Computed values

Task: estimate the r²SCAN on r²SCAN+rVV10 geometries result for an isolated slab with 8 metal-atom layers built from bulk ferroelectric Pca21 Hf0.5Zr0.5O2 in the (011) orientation (c-axis polarization, alternating hafnium and zirconium planes, H2O uptake of 1 per 37 Å² per side) (remark: the same calculation in r2SCAN+rVV10 missed its lab check; includes the effect of the field from its faces' net charge; it may have no barrier to the lower form; rough, as the bare film leaves this phase; only metastable).
Answer: energy of adsorption on the initially bare film, per H2O (negative when energetically favoured) -1.042 eV

Task: estimate the one-shot HSE06 on r²SCAN+rVV10 orbitals and geometries result for an isolated slab with 6 metal-atom layers built from bulk ferroelectric Pca21 ZrO2 in the (001) orientation (polar axis: c, cell: 1x2 (53 Å²), adsorbates: OH⁻ (positive face) and H⁺ (negative face), pairs per cell: 3) (remark: not checked against measurements; includes the effect of the field from its faces' net charge; rough, as the bare film leaves this phase).
Answer: formation energy per pair of surface charges from the clean film and H2O (negative when energetically favoured) -1.575 eV